Computed values

## BiUS₄ [P2/m, no. 10]
r2SCAN+rVV10 shifted to the HSE06 gap results
calculated onset above band gap: 0.57 eV
onset of direct absorption at 10 per μm: 3.25 eV
direct absorption at 589 nm: 0.00 per μm
efficiency of an ideal solar cell 0.5 μm thick by direct absorption: 8.0 %

## Ga₂PoSe₂ [I4₁md, no. 109]
r2SCAN shifted to the HSE06 gap + spin-orbit coupling results
calculated onset above band gap: 0.15 eV
onset of direct absorption at 10 per μm: 2.41 eV
direct absorption at 589 nm: 3.0 per μm
efficiency of an ideal solar cell 0.5 μm thick by direct absorption: 24.0 %

## Ba₂Ag₈Se₇ [Pmn2₁, no. 31]
r2SCAN shifted to the HSE06 gap results
calculated onset above band gap: 0.36 eV
onset of direct absorption at 10 per μm: 2.07 eV
direct absorption at 589 nm: 12 per μm
efficiency of an ideal solar cell 0.5 μm thick by direct absorption: 21.7 %

## BiCuGe₂S₆ [C2/c, no. 15]
r2SCAN shifted to the HSE06 gap + spin-orbit coupling results
calculated onset above band gap: 0.19 eV
onset of direct absorption at 10 per μm: 1.95 eV
direct absorption at 589 nm: 13 per μm
efficiency of an ideal solar cell 0.5 μm thick by direct absorption: 25.5 %

## BaOsCl₆ [R-3m, no. 166]
r2SCAN+rVV10 shifted to the HSE06 gap results
calculated onset above band gap: 0.03 eV
onset of direct absorption at 10 per μm: 2.61 eV
direct absorption at 589 nm: 0.00 per μm
efficiency of an ideal solar cell 0.5 μm thick by direct absorption: 15.0 %

## GdAlCO [R-3m, no. 166]
r2SCAN shifted to the HSE06 gap results
calculated onset above band gap: 0.55 eV
onset of direct absorption at 10 per μm: 1.85 eV
direct absorption at 589 nm: 16 per μm
efficiency of an ideal solar cell 0.5 μm thick by direct absorption: 14.9 %

## CaTi4N6 [Cmcm]
r2SCAN shifted to the HSE06 gap results
calculated onset above band gap: 0.42 eV
onset of direct absorption at 10 per μm: 1.68 eV
direct absorption at 589 nm: 14 per μm
efficiency of an ideal solar cell 0.5 μm thick by direct absorption: 21.0 %

## C₁₀H₅FN₂ [P-1, no. 2]
r2SCAN+rVV10 shifted to the HSE06 gap results
calculated onset above band gap: 0.08 eV
onset of direct absorption at 10 per μm: 3.19 eV
direct absorption at 589 nm: 0.00 per μm
efficiency of an ideal solar cell 0.5 μm thick by direct absorption: 3.0 %

## Cd₆FeO₈ [I4/mmm, no. 139]
r2SCAN+U shifted to the HSE06 gap results
calculated onset above band gap: 0.16 eV
onset of direct absorption at 10 per μm: 3.04 eV
direct absorption at 589 nm: 2.2 per μm
efficiency of an ideal solar cell 0.5 μm thick by direct absorption: 27.5 %

## Na₃NdAc₂Te₆ [C2/m, no. 12]
r2SCAN+rVV10 shifted to the HSE06 gap results
remark: 4f levels left out
calculated onset above band gap: 0.69 eV
onset of direct absorption at 10 per μm: 2.85 eV
direct absorption at 589 nm: 0.00 per μm
efficiency of an ideal solar cell 0.5 μm thick by direct absorption: 7.6 %

## LuZn3P3 [P63/mmc]
r2SCAN shifted to the HSE06 gap results
calculated onset above band gap: 1.34 eV
onset of direct absorption at 10 per μm: 2.54 eV
direct absorption at 589 nm: 0.00 per μm
efficiency of an ideal solar cell 0.5 μm thick by direct absorption: 5.3 %

## Mg₃₀CoSnO₃₂ [P4/mmm, no. 123]
r2SCAN+U shifted to the HSE06 gap results
calculated onset above band gap: 0.93 eV
onset of direct absorption at 10 per μm: 3.33 eV
direct absorption at 589 nm: 0.00 per μm
efficiency of an ideal solar cell 0.5 μm thick by direct absorption: 2.2 %

## K₂Fe(AsO₄)₂ [P-3, no. 147]
r2SCAN+U shifted to the HSE06 gap results
calculated onset above band gap: 0.01 eV
onset of direct absorption at 10 per μm: 1.94 eV
efficiency of an ideal solar cell 0.5 μm thick by direct absorption: 23.3 %

## CaBiGaO₅ [C2/c, no. 15]
r2SCAN shifted to the HSE06 gap results
calculated onset above band gap: 0.36 eV
onset of direct absorption at 10 per μm: 3.55 eV
direct absorption at 589 nm: 0.00 per μm
efficiency of an ideal solar cell 0.5 μm thick by direct absorption: 3.5 %

## BiCu2AlS4 [I-42m]
r2SCAN shifted to the HSE06 gap results
calculated onset above band gap: 0.61 eV
onset of direct absorption at 10 per μm: 2.54 eV
direct absorption at 589 nm: 3.4 per μm
efficiency of an ideal solar cell 0.5 μm thick by direct absorption: 16.3 %

## Pb₂MnReO₆ [I4mm, no. 107]
r2SCAN+U shifted to the HSE06 gap results
calculated onset above band gap: 0.69 eV
onset of direct absorption at 10 per μm: 2.04 eV
direct absorption at 589 nm: 14 per μm
efficiency of an ideal solar cell 0.5 μm thick by direct absorption: 13.1 %